Q: What does r2SCAN give for HfN [Fm-3m, no. 225] (under [110] uniaxial tensile stress)?
A: The volume strain ε_V in tension at ε = 15% is 7.3 % and the volume strain ε_V in tension at ε = 17.5% is 8.7 %.

Q: What does transition-state theory on PBEsol give for a single Ni adatom at an A step (with a square microfacet) of Rh(111) (remark: the same calculation in r2SCAN+rVV10 missed its lab check on barriers)?
A: The rate constant k(25 °C) per path for descent of the step by hopping is 1200 s⁻¹, the rate constant k(100 °C) per path for descent of the step by hopping is 88000 s⁻¹, the rate constant k(250 °C) per path for descent of the step by hopping is 1.2e+07 s⁻¹ and the rate constant k(400 °C) per path for descent of the step by hopping is 1.9e+08 s⁻¹.

Task: estimate the r2SCAN+rVV10 on rev-vdW-DF2 geometries result for an ordered monolayer of the phosphonic acid C7H9O3P (R-PO(OH)2 → RPO3H* + ½ H2, R = benzyl) on unmodified TiN (100) surface (areal density 3.74 nm⁻², 1-molecule supercell) (remark: this kind of calculation missed its lab check; such changes were mostly too negative).
Answer: coating-induced work function change 0.68 eV

Q: What does HSE06 at r2SCAN's lattice give for C-site Cl paired with Si-site P in 4H-SiC (4H polytype, charge 0, Cs symmetry, local vibrational mode: the 3rd highest of 3, mostly of atoms other than the defect's P, in a phonon gap) (remark: its lab check passed, but had no case like this)?
A: The harmonic vibrational frequency is 675 1/cm.

Task: estimate the rev-vdW-DF2 result for an ordered monolayer of the thiol C4H10S (R-SH → RS* + ½ H2, R = butyl) on bare Pd(111) (5.09 molecules per nm², 1 per cell) (remark: r2SCAN+rVV10's magnetism here may be an artefact).
Answer: tail gauche bond count 0 per cell, mean number of surface anchoring bonds 3 per molecule and average S–Pd bond length (molecule–surface) 2.46 Å

Q: What does r2SCAN+rVV10 give for the band of the symmetric Mo-F stretch of F bonded to Mo (one mode per cell) at the reacting site after the step O-MoF5* + H2O → O-MoF4(OH)* + HF (earlier: MoF6 binds at O-H and loses F as HF) on hydroxylated α-Al2O3(0001), with 15.3 bridging OH per nm² (1.4 nm² cell) (remark: such values missed their lab check in r2SCAN+rVV10; the product may have lower forms; less sure, as it couples to atoms that were held)?
A: The harmonic frequency is 630 1/cm.

Q: What does r2SCAN+rVV10 give for O at the coincidence interface of Cu(111) with two sheets of 2H-MoS2 (solute coverage 1 atom per 1.04 nm², 19:12 coincidence cell, 6.6° rotation, MoS2 strained -0.2% and -0.2%) (remark: not checked against measurements; an idealized interface, with no sites tried inside the MoS2)?
A: The ΔE_FS of an interstitial solute, bulk Cu site to Cu fracture surface (negative if bound) is -1.93 eV.

Task: estimate the r2SCAN result for Mn substituting for Si at the coincidence CoSi2–w-AlN interface (Si-terminated CoSi2(111), N-terminated AlN(000-1)) (solute coverage 1 atom per 1.10 nm², 9:13 coincidence cell, 13.9° rotation, AlN strained 0.7% and 0.7%) (remark: not checked against measurements; an idealized interface, with no sites tried inside the AlN; the conductor would break within itself first).
Answer: free surface segregation energy, bulk CoSi2 substitutional site → CoSi2 fracture surface (negative when surface-bound) -0.83 eV

Task: estimate the r2SCAN result for a Ga atom (bonded to 4 O; 2.90 Å from the defect) at an O vacancy holding one H (charge -1; as H on metal; the missing O was bonded to 1 In, 1 Ga and 1 Zn; nearest metals Ga at 1.7 Å, In at 2.0 Å, Zn at 2.2 Å, Ga at 3.2 Å and Ga at 3.7 Å) in amorphous mixed oxide of indium, gallium and zinc in the atomic proportions 1:4:1 (remark: not checked against measurements; a learned potential made the glass; metals trap two of the electrons, and in HSE06 such forms are almost never as stable as charge +1; without the cell's charged background, about 0.2 eV higher per unit of positive charge; with the core hole its sign may differ).
Answer: initial-state gallium 1s core-electron binding energy minus its mean value in the film without defects -0.01 eV and initial-state Ga 1s core-level binding energy shift relative to the same atom in the defect-free structure 0.25 eV

Task: estimate the r2SCAN result for dissolved Fe in Ti [P63/mmc] (remark: this method missed its lab check).
Answer: equilibrium activation enthalpy of interstitial diffusion, with its most stable site as the zero of energy 1.30 eV

Task: estimate the r2SCAN ΔSCF on r2SCAN+rVV10 geometries result for a surface O atom (bonded to H, and to Sn of the adsorbate; accepting an H bond from O; 0.5 Å above the adsorbate-free surface's top heavy atom) beside the adsorbed product of the step O-Sn(NMe2)3* + H2O → O-Sn(NMe2)2(OH)* + HNMe2 (earlier: Sn(NMe2)4 binds at O-H and loses NMe2 as HNMe2) on hydroxylated β-Ga2O3(010) surface with 5.8 terminal and 5.8 bridging OH groups per nm² (adsorption density 0.73 nm⁻²) (remark: its lab check passed, but had no case like this; the product may have lower forms).
Answer: O 1s binding energy (referenced to the vacuum level of the adsorbate-free surface, calibrated to one measured line) 536.65 eV, O 1s chemical shift referenced to the substrate's own O 1s line 0.91 eV, O 1s CLS in the initial-state approximation, relative to the substrate peak -0.07 eV and final-state relaxation term in BE(O 1s) − BE(substrate O 1s) 0.98 eV

Q: What does r2SCAN + Kubo-Greenwood on PBEsol geometries give for manganese atoms randomly occupying molybdenum lattice sites in Mo [Im-3m, no. 229] (concentration of 3.0 per 100 lattice sites, magnetic moments initialized parallel, no lattice vibrations, isotropic average) (remark: functionals differ widely on it; this functional tends to overestimate metals' moments)?
A: The spin-up residual resistivity (spin parallel to the initial moments) is 33 μΩ cm and the residual electrical resistivity of the down-spin subband alone (initial moments taken as spin up) is 9.3 μΩ cm.